Relaxed structures from a DFT study of C on Si's site near the interface of SiO2 on 4H-SiC(11-20)

They can include metastable forms and reference structures, such as a clean host or a free molecule. Learned potentials proposed many of the starting structures, and made any amorphous part.

A periodic cell (C161H8O114Si211), relaxed in HSE06:
494
Lattice="10.6618 10.0772 0 -10.6618 10.0772 0 0.455 0.5969 26.1351" pbc="T T T"
C -2.548 12.191 0.545
C 8.115 12.188 0.527
C -4.24 9.517 0.626
C 6.419 9.517 0.626
Si -7.86 10.228 0.622
Si 2.807 10.214 0.619
C 2.842 12.142 0.577
C -7.834 12.153 0.579
Si 1.02 2.623 0.716
Si 4.581 5.187 0.742
C -6.108 7.073 0.667
C 4.553 7.071 0.665
Si -4.314 7.617 0.677
Si 6.345 7.618 0.676
C -9.583 9.51 0.75
Si -2.539 10.285 0.733
Si 8.121 10.283 0.727
Si 4.577 15.261 0.733
C 0.937 4.523 0.771
C -4.32 4.591 0.83
Si -0.736 5.346 0.795
C -0.614 7.215 0.75
C 1.082 9.506 0.753
Si 1.037 12.705 0.771
Si -4.322 12.801 0.787
Si 6.34 12.798 0.773
C 0.942 14.601 0.789
C -4.319 14.67 0.839
Si -0.733 15.423 0.805
C -0.61 17.292 0.754
Si 1.172 7.663 0.903
Si 1.174 17.744 0.904
Si -1.636 2.724 2.137
Si -1.632 12.802 2.149
Si 0.128 0.165 2.222
C 0.124 2.049 2.228
C -3.388 7.103 2.233
C 7.274 7.104 2.233
Si -1.613 7.766 2.243
C -6.987 9.614 2.196
C 3.677 9.61 2.196
C -1.641 9.654 2.241
C 9.018 9.653 2.238
Si -5.21 10.222 2.168
Si 0.133 10.243 2.228
Si 5.453 10.22 2.169
Si -6.964 12.74 2.184
Si 3.706 12.736 2.184
C 3.69 14.622 2.248
Si -1.613 17.844 2.244
C 3.688 4.546 2.25
C -1.63 4.615 2.276
Si -3.407 5.219 2.319
Si 1.913 5.152 2.287
Si -6.939 7.709 2.255
Si 3.721 7.707 2.253
C -5.199 12.109 2.266
C 0.13 12.127 2.264
C 5.47 12.108 2.261
C -1.628 14.692 2.284
Si 1.917 15.233 2.297
Si -3.405 15.298 2.325
C 1.986 7.024 2.38
C 1.988 17.104 2.382
C -4.302 9.613 3.729
C 6.359 9.612 3.731
Si -7.859 10.241 3.748
Si 2.804 10.239 3.749
C -7.867 12.132 3.736
C 2.8 12.131 3.739
C -2.524 12.161 3.726
C 8.139 12.161 3.721
Si 1.014 2.673 3.776
C -4.309 4.567 3.82
C 1.019 4.554 3.816
Si -0.748 5.208 3.81
Si 4.581 5.195 3.788
C -6.046 7.095 3.779
C -0.742 7.11 3.789
C 4.615 7.095 3.778
Si -4.279 7.728 3.772
Si 1.04 7.713 3.828
Si 6.382 7.728 3.772
C -9.632 9.607 3.763
C 1.032 9.604 3.767
Si -2.531 10.268 3.766
Si 8.13 10.268 3.764
Si -4.308 12.755 3.788
Si 1.019 12.752 3.797
Si 6.356 12.755 3.785
C -4.31 14.645 3.823
C 1.022 14.634 3.825
Si -0.745 15.287 3.816
Si 4.582 15.272 3.787
C -0.742 17.188 3.791
Si 1.039 17.793 3.829
Si 0.135 0.165 5.306
C 0.131 2.055 5.314
Si -1.642 2.69 5.292
C -1.64 4.577 5.334
C 3.69 4.569 5.32
Si -3.415 5.205 5.34
Si 1.916 5.197 5.337
C -3.404 7.101 5.314
C 7.258 7.101 5.315
Si -6.959 7.721 5.309
Si -1.634 7.73 5.32
Si 3.703 7.72 5.31
C -6.971 9.61 5.291
C -1.644 9.621 5.303
C 3.692 9.609 5.292
C 9.016 9.622 5.303
Si -5.196 10.241 5.285
Si 0.137 10.241 5.309
Si 5.467 10.241 5.287
C -5.197 12.133 5.317
C 0.132 12.132 5.326
C 5.468 12.133 5.317
Si -6.976 12.756 5.289
Si -1.641 12.767 5.295
Si 3.689 12.757 5.292
C 3.692 14.647 5.32
C -1.639 14.654 5.337
Si -3.415 15.282 5.342
Si 1.918 15.277 5.342
Si -1.635 17.808 5.321
C 1.926 7.093 5.351
C 1.927 17.173 5.351
C -6.072 7.098 6.842
C 4.589 7.098 6.843
Si -4.299 7.725 6.845
Si 6.362 7.725 6.846
C -9.64 9.615 6.847
C -4.307 9.614 6.83
C 1.024 9.613 6.849
C 6.354 9.614 6.832
Si -7.862 10.243 6.833
Si -2.532 10.248 6.84
Si 2.801 10.242 6.836
Si 8.129 10.248 6.841
C -7.865 12.136 6.829
C -2.533 12.141 6.837
C 2.799 12.136 6.832
C 8.129 12.142 6.838
Si 1.019 2.683 6.855
C -4.305 4.573 6.869
C 1.025 4.571 6.869
Si -0.748 5.207 6.863
Si 4.582 5.203 6.855
C -0.743 7.103 6.855
Si 1.033 7.724 6.87
Si -4.311 12.761 6.854
Si 1.022 12.761 6.862
Si 6.352 12.762 6.855
C 1.027 14.649 6.873
C -4.306 14.651 6.869
Si -0.747 15.285 6.864
Si 4.583 15.281 6.855
C -0.744 17.182 6.856
Si 1.032 17.803 6.87
C 0.128 2.064 8.399
Si -1.647 2.689 8.387
C -1.638 4.577 8.394
C 3.692 4.573 8.389
Si -3.413 5.207 8.398
Si 1.918 5.205 8.402
C -3.407 7.102 8.381
C 1.923 7.101 8.399
C 7.254 7.103 8.381
Si -6.963 7.723 8.373
Si -1.633 7.728 8.387
Si 3.698 7.723 8.375
C -6.975 9.612 8.371
C -1.644 9.617 8.378
C 3.687 9.612 8.375
C 9.015 9.619 8.38
Si -5.2 10.244 8.372
Si 0.132 10.247 8.388
Si 5.463 10.245 8.376
C -5.202 12.139 8.389
C 0.13 12.141 8.403
C 5.462 12.139 8.393
Si -6.98 12.761 8.37
Si -1.646 12.766 8.383
Si 3.685 12.761 8.374
C 3.693 14.65 8.39
C -1.638 14.654 8.393
Si -3.413 15.285 8.398
Si 1.919 15.283 8.404
C 1.923 17.179 8.398
Si -1.635 17.806 8.388
Si 0.13 20.326 8.386
Si 1.013 2.689 9.944
C -4.299 4.576 9.936
C 1.03 4.576 9.94
Si -0.744 5.208 9.924
Si 4.586 5.204 9.925
C -6.067 7.097 9.896
C -0.736 7.103 9.92
C 4.594 7.098 9.899
Si -4.293 7.727 9.913
Si 1.035 7.729 9.93
Si 6.368 7.728 9.914
C -9.648 9.622 9.927
C -4.313 9.617 9.911
C 1.016 9.621 9.928
C 6.347 9.618 9.916
Si -7.87 10.243 9.909
Si -2.537 10.247 9.913
Si 2.793 10.242 9.915
Si 8.123 10.249 9.917
C -7.875 12.135 9.896
C -2.541 12.142 9.92
C 2.791 12.135 9.902
C 8.122 12.143 9.93
Si -4.316 12.765 9.931
Si 1.016 12.766 9.948
Si 6.347 12.765 9.938
C -4.3 14.654 9.934
C 1.031 14.654 9.942
Si -0.743 15.287 9.922
Si 4.587 15.281 9.925
C -0.737 17.182 9.919
Si 1.034 17.807 9.928
C -3.379 7.106 11.443
C 7.282 7.107 11.442
Si -6.956 7.714 11.421
Si 3.707 7.714 11.428
C -6.983 9.604 11.445
C -1.653 9.623 11.447
Si -5.219 10.253 11.443
Si -6.993 12.759 11.425
Si 3.671 12.758 11.433
C 0.111 2.082 11.506
Si -1.658 2.693 11.473
C -1.627 4.58 11.458
C 3.697 4.564 11.458
Si -3.403 5.209 11.466
Si 1.93 5.211 11.474
C 1.931 7.105 11.458
Si -1.609 7.736 11.457
C 3.68 9.605 11.453
C 9.006 9.626 11.452
Si 0.122 10.259 11.469
Si 5.444 10.253 11.452
C -5.217 12.145 11.47
C 5.45 12.146 11.481
C 0.112 12.159 11.507
Si -1.658 12.77 11.457
C 3.698 14.64 11.46
C -1.627 14.658 11.453
Si -3.403 15.287 11.464
Si 1.931 15.288 11.475
C 1.931 17.182 11.454
Si -1.611 17.815 11.456
Si 0.119 20.338 11.468
C -6.009 7.038 12.89
C 4.653 7.038 12.898
C -7.929 12.114 12.9
C 2.735 12.114 12.91
C -4.281 4.575 13.021
C 1.081 4.624 13.044
Si -0.714 5.231 12.972
Si 4.599 5.16 13.002
C -0.708 7.115 13.003
Si -4.277 7.744 12.952
Si 1.075 7.746 13.008
Si 6.386 7.743 12.953
C -4.356 9.632 12.973
C 0.999 9.622 13.003
C 6.305 9.634 12.985
Si -7.899 10.235 12.975
Si -2.578 10.232 12.976
Si 2.765 10.234 12.987
Si 8.085 10.232 12.987
C -2.577 12.128 12.987
C 8.092 12.13 13.021
Si -4.331 12.768 13.023
Si 6.335 12.768 13.039
C -4.283 14.651 13.018
C 1.081 14.701 13.045
Si 4.6 15.238 13.003
Si -0.713 15.311 12.966
C -0.707 17.193 12.997
Si 1.073 17.824 13.002
C 0.998 19.701 13.001
Si 1.017 2.726 13.053
Si 1.017 12.803 13.057
Si -6.807 7.69 14.379
Si 3.863 7.689 14.395
Si -7.091 12.673 14.418
Si 3.569 12.679 14.43
Si -1.684 12.812 14.436
Si -1.672 2.734 14.482
C -1.627 4.617 14.487
Si -3.378 5.313 14.501
C -3.406 7.175 14.511
C 2.082 7.212 14.525
C 7.262 7.168 14.504
Si -1.645 7.713 14.522
C -6.951 9.531 14.467
C 3.711 9.53 14.486
C -1.676 9.567 14.458
C 8.991 9.562 14.463
Si 0.035 10.221 14.504
Si 10.701 10.225 14.505
C -5.304 12.123 14.54
C -1.63 14.693 14.474
Si -3.384 15.384 14.502
C 2.076 17.29 14.517
Si -1.639 17.783 14.521
C 0.078 2.049 14.593
C 3.725 4.498 14.584
Si 1.996 5.332 14.586
Si -5.223 10.231 14.551
Si 5.441 10.231 14.57
C 0.061 12.12 14.586
C 5.356 12.128 14.559
C 3.726 14.581 14.588
Si 1.993 15.41 14.589
H -2.171 9.946 15.359
H 8.499 9.938 15.367
H -7.77 12.155 15.621
H 2.881 12.167 15.631
O -5.917 7.283 15.72
O 4.763 7.282 15.734
O 0.963 5.083 15.811
O -0.966 6.944 15.848
O -7.608 9.49 15.773
O -4.474 9.492 15.811
O 3.054 9.477 15.794
O 6.2 9.485 15.823
O -5.168 12.764 15.835
O 0.961 15.145 15.815
O -0.961 17.004 15.844
O -4.233 5.026 15.861
Si -0.641 5.34 15.906
O 0.56 9.463 15.852
O 5.491 12.78 15.851
O -4.247 15.097 15.863
Si -0.644 15.397 15.904
Si 1.787 18.492 15.942
O 0.562 19.545 15.854
O 0.4 2.458 15.965
Si 6.296 7.842 15.973
Si -4.392 7.851 15.975
Si 1.781 8.405 15.958
O -2.199 12.422 15.96
O 8.536 12.421 16.035
O 0.34 12.52 15.971
Si -5.676 14.34 15.985
Si 4.993 14.363 15.988
Si -0.966 12.894 16.931
Si -0.869 2.844 16.97
O -1.023 4.462 17.219
O -1.053 14.511 17.207
O 1.65 7.599 17.343
O 1.674 17.69 17.325
O 4.335 4.505 17.431
O 6.939 7.545 17.438
O 4.377 14.672 17.435
O -3.824 7.577 17.473
O -0.955 12.162 18.334
O -0.702 2.191 18.406
Si 7.125 8.164 18.937
Si 1.71 17.838 18.927
Si 1.665 7.729 18.952
Si -3.631 8.241 18.951
O -2.166 8.947 19.018
O 8.538 8.969 19.035
Si -6.156 14.239 18.991
Si 4.584 14.295 18.985
O -7.381 8.028 19.225
O 5.775 9.033 19.176
O -4.935 9.202 19.177
O 4.047 12.809 19.226
O 3.237 7.971 19.26
O 0.539 8.836 19.328
O -6.606 12.734 19.312
O 6.152 14.327 19.347
O 0.573 18.919 19.329
O -4.606 14.392 19.39
O 3.613 10.376 19.673
O 1.327 6.397 19.828
O -7.286 10.398 19.826
O 1.416 16.488 19.776
O 3.586 5.122 19.877
Si 4.326 8.976 19.887
Si -6.379 9.08 19.912
Si -1.333 12.202 19.899
O 3.759 15.3 19.922
Si -1.079 2.199 19.979
Si -0.886 9.211 20.001
Si -0.839 19.314 20.014
O 7.182 7.097 20.14
O -2.885 12.554 20.114
O -3.619 7.193 20.173
Si 3.314 11.818 20.239
O 8.04 12.687 20.154
O 1.735 12.115 20.258
O 1.688 2.334 20.419
O -0.955 10.751 20.447
Si -7.436 11.878 20.384
O 9.831 10.778 20.461
Si -3.787 13.774 20.642
Si 6.99 13.8 20.628
O -0.49 13.283 20.742
Si 2.357 5.59 20.797
Si 2.468 15.754 20.775
O -0.25 3.251 20.918
O -2.917 4.975 21.284
Si 0.992 13.068 21.324
O -2.928 14.959 21.302
C 1.036 3.097 21.364
O -0.974 8.418 21.396
O 4.511 8.595 21.442
O -6.104 8.658 21.444
O 1.721 14.497 21.436
O -0.962 18.521 21.405
O 1.607 4.347 21.532
Si -3.549 6.417 21.589
Si -3.508 16.434 21.575
O 5.978 13.252 21.739
O 3.784 11.928 21.774
O -4.811 13.299 21.771
O -6.936 11.896 21.901
O 2.983 6.499 21.992
O 2.989 16.697 21.986
O 5.631 6.332 22.137
O -5.052 6.351 22.188
Si 4.35 7.292 22.383
Si -6.294 7.367 22.394
O 1.068 2.449 22.604
O -2.618 7.059 22.741
Si -5.622 12.301 22.717
Si 5.066 12.311 22.657
O -2.583 17.093 22.723
Si -1.69 8.371 22.833
O 1.019 12.379 22.798
Si -1.693 18.434 22.832
O -4.747 11.004 23.031
O 5.894 10.996 23.035
O -2.649 9.616 23.156
O 7.981 9.58 23.164
O 4.348 7.809 23.911
O -6.294 7.872 23.921
O -0.612 3.771 24.015
O -0.542 8.274 23.977
Si 7.195 10.743 23.957
Si -3.453 10.753 23.962
O -2.574 12.114 23.97
O 8.089 12.096 23.958
O 4.579 13.046 24.001
O -0.548 18.344 23.981
Si 0.897 3.2 24.057
O -6.06 13.015 24.08
O -0.606 13.848 24.076
Si 0.871 13.205 24.177
O 2.273 4.056 24.308
O 2.239 14.085 24.357
O -3.053 4.552 24.455
O -3.055 14.638 24.464
Si -1.99 3.302 24.754
Si -2 13.387 24.782
Si 3.656 3.682 25.132
Si 3.663 13.742 25.119
Si -6.708 8.338 25.395
Si 3.949 8.316 25.382
Si -0.362 8.97 25.418
O -4.171 10.473 25.414
O 6.483 10.476 25.416
Si -0.363 19.042 25.419
O 0.82 2.47 25.525
Si -2.884 5.781 25.526
O -3.202 7.403 25.491
O 7.455 7.406 25.488
O 0.966 9.941 25.547
O -6.789 9.975 25.492
O 3.869 9.955 25.483
O -1.51 10.107 25.548
O 9.147 10.098 25.546
Si -2.885 15.865 25.535
O 0.962 20.019 25.546
O 4.326 5.103 25.559
O 0.775 12.519 25.644
O 4.322 15.169 25.552
O -1.275 5.629 25.695
O 2.462 7.724 25.724
H 6.018 12.964 25.745
O -1.278 15.715 25.708
O 2.469 17.811 25.726
H -4.631 12.963 25.755
H 1.912 5.533 26.04
H 1.921 15.6 26.054
